Simulation summary

compound, symmetry, theory, r2SCAN gap without the coupling [eV]
monoclinic C₁₄H₁₂N₄PbS₂, No. 7, r2SCAN meta-GGA, 3.28
hexagonal Mg₃BN₃ (magnesium boronitride), No. 176, r2SCAN meta-GGA, 2.59
triclinic C₁₅H₁₁IO₂S, No. 2, r2SCAN meta-GGA, 2.81
orthorhombic SrLaAgTeS₂, No. 63, r2SCAN meta-GGA, 1.50